Calculated properties

Ca$_{3}$ZrSi$_{2}$O$_{9}$ (space group #14), Li$_\text{Ca}$, on the 4e position, fractional coordinates 0.36, 0.08, 0.39 | HSE06 hybrid DFT (remark: further charges may be stable) | ε(0/-1) − E$_{v}$: 0.64 eV | E$_{c}$ − ε(0/-1): 5.70 eV
Sr$_{2}$CaMg(1 0 1) (space group #99), top layer half a layer of Ca, then Mg | r2SCAN meta-GGA | work function Φ: 2.9 eV